{"compound": "orthorhombic Ta₁₃Cr₃", "space_group": "Amm2", "system": "neutral Cr-site vacancy (V_Cr) (14-fold site), 32-atom cell, Ta-rich", "method": "PET-MAD-S 1.6 (machine-learned potential)", "formation energy [eV]": 3.01}